DFT results

r2SCAN+U gives AgTiF6 (space group P-1, no. 2) a saturation magnetization of 0.00 T and an energy of the lowest non-ferromagnetic order relative to the ferromagnetic state of -5 meV per magnetic atom.